crystal & system & theory & mean in-plane Young's modulus of the sheet [N/m] \\
\hline
WSSe & 2D sheet & GFN1-xTB (tight binding) & 110.5 \\
PbS (lead sulfide) & 2D sheet & SevenNet-0 (machine-learned potential) & 41.25 \\
WTe$_2$ (tungsten ditelluride) & 2D sheet & DFT (LDA) & 99.05 \\
BP (boron phosphide) & 2D sheet & PET-OMAD-S (machine-learned potential) & 130.4 \\
TiSnS$_4$ & 2D sheet & MACE-MPA-0 (machine-learned potential) & 55.38 \\
ZnCl$_2$ (zinc chloride) & 2D sheet & DFT-PBEsol & 39.19 \\
MoSSe & sheet & DFT-PBEsol & 123.1 \\
MoTe$_2$ (molybdenum ditelluride) & 2D sheet & DFT-PBE & 78.32 \\